First-principles data

Within HSE06 hybrid DFT, a complex of oxygen-site nitrogen and oxygen-site nitrogen in alpha-quartz silica (P3_221, #154) (charge -1, spin 1/2, about C1 symmetry, nucleus: Si with 2 N at 1.64 to 1.67 Å and 2 O at 1.65 Å, 1.67 Å from the atom with the most spin) (remark: HSE06, which gave the structure, may spread the hole too far; the isotropic part lacks core polarization) is found to have a ²⁹Si HFC Axx (principal value of smallest magnitude) of 43.7 MHz, a middle principal silicon-29 HFC value by magnitude of 45.1 MHz and a largest-magnitude principal component of A(²⁹Si) of 48.0 MHz. Within r2SCAN meta-GGA, a Ga atom (bonded to 4 O; to 5 O without the defect; 2.60 Å from the defect) at an O vacancy holding one H (charge -1; as H on metal; the missing O was bonded to 1 In, 2 Ga and 1 Zn; nearest metals Zn at 1.6 Å, In at 2.0 Å, Ga at 2.3 Å, In at 3.2 Å and Ga at 3.4 Å) in InGaZnO4 in a low-density amorphous state at 5.24 g/cm³ (remark: not checked against measurements; a learned potential made the glass; it may ionize in a larger cell; metals trap two of the electrons, and in HSE06 such forms are almost never as stable as charge +1; without the cell's charged background, about 0.2 eV higher per unit of positive charge; with the core hole its sign may differ) is found to have an initial-state Ga 1s core-level binding energy shift relative to the Ga average in the defect-free film of -0.06 eV and an initial-state chemical shift of the Ga 1s XPS binding energy from the same atom's defect-free value of 0.03 eV.